## ZrTaSi (Pnma)
DFT (r2SCAN) results
D(E<sub>F</sub>): 0.53 per eV per atom

## ordered Ba<sub>0.5</sub>Sr<sub>0.5</sub>RhGe (P4mm)
r2SCAN+rVV10 results
D(E<sub>F</sub>): 0.51 per eV per atom

## Sr-Ag-In compound SrAg<sub>2</sub>In<sub>2</sub> (I4/mmm)
DFT (r2SCAN) results
D(E<sub>F</sub>): 0.46 per eV per atom

## UEuTe4 (Imm2, orthorhombic)
r2SCAN+rVV10 results
D(E<sub>F</sub>): 0.83 per eV per atom

## CuPtS<sub>2</sub>Sb (Cmc2<sub>1</sub>)
DFT (r2SCAN) results
D(E<sub>F</sub>): 0.066 per eV per atom

## Sc<sub>3</sub>PdSe (scandium palladium selenide) (Cmcm)
DFT (r2SCAN) results
D(E<sub>F</sub>): 0.59 per eV per atom

## CN<sub>2</sub>S<sub>2</sub>Y<sub>6</sub> (C2/m)
DFT (r2SCAN) results
D(E<sub>F</sub>): 0.30 per eV per atom

## Sc-Ir-Cu-Ga compound Sc<sub>2</sub>IrCuGa<sub>4</sub> (Amm2)
DFT (r2SCAN) results
D(E<sub>F</sub>): 0.36 per eV per atom

## Ti-In-Sn compound Ti<sub>6</sub>InSn (Amm2)
DFT (r2SCAN) results
D(E<sub>F</sub>): 0.88 per eV per atom

## Sr-In-Al compound Sr<sub>8</sub>InAl<sub>2</sub> (Immm)
DFT (r2SCAN) results
D(E<sub>F</sub>): 0.39 per eV per atom

## La2Ni4PdSb3 (P-4m2)
DFT (r2SCAN) results
D(E<sub>F</sub>): 0.63 per eV per atom

## SmSbTe (P4/nmm)
r2SCAN+rVV10 results
D(E<sub>F</sub>): 0.19 per eV per atom